{"compound": "PuPt3", "space_group": "P4/mmm", "method": "HISS", "remark": "not the ground state", "magnetization M [μB/atom]": 0.00}
{"compound": "Co5Pd2", "space_group": "C2/m", "method": "BEEF-vdW", "magnetization M [μB/atom]": 1.33}
{"compound": "Y4Co3Pt", "space_group": "P4/mmm", "method": "HSE06 hybrid DFT", "magnetization M [μB/atom]": 0.25}
{"compound": "MnN (manganese mononitride)", "space_group": "I4/mmm", "system": "under biaxial strain of -1% in the (100) plane", "method": "HSE06 hybrid DFT", "magnetization M [μB/atom]": 0.00}
{"compound": "Tl2MnSnTe4", "space_group": "I-42m", "system": "+2% biaxial strain in the (001) plane, other dimensions held", "method": "BLYP", "magnetization M [μB/atom]": 0.00}
{"compound": "FeZnPb2O6", "space_group": "R3", "system": "+3% axial strain along [0001] at fixed cross-section", "method": "r2SCAN meta-GGA", "magnetization M [μB/atom]": 0.41}
{"compound": "Mn3FeCo2Ni6", "space_group": "Pmm2", "system": "under biaxial strain of +2% in the (001) plane", "method": "DFT (PBEsol)", "magnetization M [μB/atom]": 1.37}
{"compound": "Mn2Se3", "space_group": "R-3", "method": "MGGAC", "magnetization M [μB/atom]": 0.00}
{"compound": "CsCrTe2", "space_group": "R3m", "system": "P = 1 GPa", "method": "HSE06 hybrid DFT", "magnetization M [μB/atom]": 0.75}
{"compound": "Na2Mn3Cl8", "space_group": "R-3m", "system": "spins 120° order", "method": "HSE06 hybrid DFT", "magnetization M [μB/atom]": 0.00}
{"compound": "beta-bismuth iron oxide", "measured": "BiFeO3 (perovskite): saturation moment per atom 0.01 μB (in a saturating field, 5 K, weak ferromagnetism of canted antiferromagnet, epitaxial film, SQUID magnetometry)", "method": "HSE06 hybrid DFT", "remark": "not the ground state", "magnetization M [μB/atom]": 1.00}
{"compound": "VS2", "space_group": "Pa-3", "system": "spins tetrahedral", "method": "DFT (PBEsol)", "magnetization M [μB/atom]": 0.00}
{"compound": "Ni2CoCuIn2", "space_group": "P3m1", "method": "DFT (PBEsol)", "magnetization M [μB/atom]": 0.13}
{"compound": "SrV2MoO8", "space_group": "C2/m", "method": "PBEsol+U", "magnetization M [μB/atom]": 0.17}
{"compound": "Mn3Co3Ni2", "space_group": "Immm", "system": "+1% biaxial strain in the (100) plane", "method": "HSE12s", "magnetization M [μB/atom]": 2.24}
{"compound": "VPd6In", "space_group": "P4/mmm", "system": "at 10 GPa", "method": "PBEsol+SOC", "magnetization M [μB/atom]": 0.03}